Calculated properties

compound; symmetry; functional; magnetic moment [μB/atom]
BaCuSb2; I4/mmm, tetragonal; PBE; 0.00
LaRhTl2; Cmcm; r2SCAN; 0.00
Cr2MoTe6; P3m1, trigonal; r2SCAN; 0.00
Cs2PdBi2; Cmcm, orthorhombic; r2SCAN+rVV10; 0.00
Ta5Pd2H5; I4mm, tetragonal; r2SCAN; 0.00
BaSc2OF6; Amm2; r2SCAN; 0.00
Li2MnH5; Cmcm; PBE; 0.00
RbNa2BN2; I4/mmm, tetragonal; r2SCAN; 0.00